Simulation summary

YAu2ZnGa (I-4m2); r²SCAN (remark: elastically unstable); ρ 10.5 g/cm³
Al$_2$CrW (P4mm, tetragonal); r²SCAN; R(450 nm) 58 %; R(550 nm) 52 %; R(633 nm) 48 %; R(650 nm) 48 %
AgBiF$_6$Li$_2$ (R3, rhombohedral); r²SCAN; mean atoms-in-molecules (AIM) charge on Li 0.92 e; mean atoms-in-molecules (AIM) charge on Ag 0.79 e; mean atoms-in-molecules (AIM) charge on Bi 2.22 e; mean atoms-in-molecules (AIM) charge on F -0.81 e
CaPt2Ga2 (I4/mmm); r²SCAN; imaginary part of the dielectric constant due to interband transitions at 3 eV 5.9; imaginary part of the dielectric constant due to interband transitions at 5 eV 6.5
CsGeH$_3$ (Pnma, orthorhombic); r²SCAN; enthalpy of formation -0.21 eV per atom
As$_3$Ni$_4$Sn (Imm2, orthorhombic); r²SCAN; position of the reflectivity dip 440 nm; R$_{min}$ at the reflectivity dip 39 %
CsCuHgSe$_2$ (Cmme, orthorhombic); r²SCAN+rVV10 shifted to the HSE06 gap; refractive index along the a axis at 589 nm 2.72; refractive index along the b axis at 589 nm 2.61; refractive index along the c axis at 589 nm 2.74
BaPdAg2In4 (R-3m); r²SCAN; atomic volume 24.7 Å³ per atom